Computed values

TASK gives zinc on the hafnium site near the interface of a-HfO2 on a-InGa3Zn2O8 (5.6 Å from interface 2 in a-HfO2, coordinated by 7 O) (remark: one site in one model; one charge is only metastable; the glass itself may hold the carrier; includes a wider rearrangement of the stack; involves a charge at which the stack's own anions bond to each other; not converged with the cell's size; the same calculation in HSE06 missed its lab check) an E(+2/0) − EV, with EV of amorphous InGa3Zn2O8 of -0.13 eV and an E(+1/0) − EV, with EV of amorphous InGa3Zn2O8 of -0.35 eV.
HISS predicts that magnesium on the aluminum site near the interface of a-Al2O3 on a-InGa3Zn2O8 (0.0 Å from interface 1 in a-InGa3Zn2O8, coordinated by 5 O) (remark: one site in one model; a metastable level in HSE06; the same calculation in HSE06 missed its lab check) has an E(0/-1) − EV, with EV of amorphous InGa3Zn2O8 of 1.16 eV.